{"formula": "MgB2ZrO6", "sg": "R-3", "case": "-2.25% biaxial strain in the (0001) plane, other dimensions held", "xc": "GGA-PBEsol", "energy difference ΔE with respect to the unstrained lattice [meV/atom]": 14.34, "average in-plane stress (σxx + σyy)/2 (tensile > 0) [GPa]": -10.31}
{"formula": "ordered Mg0.5Zn0.5Se", "sg": "P3m1, trigonal", "case": "uniaxial strain ∥ [0001]: +2.25%", "xc": "SevenNet-l3i5 (machine-learned potential)", "energy difference ΔE with respect to the unstrained lattice [meV/atom]": 2.824, "uniaxial stress σ (positive in tension) [GPa]": 1.612}
{"formula": "ordered Sc0.875Al0.125N", "sg": "C2/m, monoclinic", "case": "+2.4% strain along [100], no Poisson relaxation", "xc": "SevenNet-0 (machine-learned potential)", "energy difference ΔE with respect to the unstrained lattice [meV/atom]": 5.536, "uniaxial stress σ (positive in tension) [GPa]": 6.389}
{"formula": "Bi3SbSTe5", "sg": "P1, triclinic", "case": "+2.25% [010]/[100] shear strain", "xc": "PBE+D3(BJ)", "remark": "doubtful: it relaxed to a cell whose proportions differ from the given one's by over 8%", "energy difference ΔE with respect to the unstrained lattice [meV/atom]": 1.413, "shear component of the stress tensor [GPa]": 0.626}